r²SCAN run on EuMnNH2 (space group P4/mmm), 151Eu Mössbauer spectrum finished: isomer shift against EuF3 (Eu) = -7.1 mm/s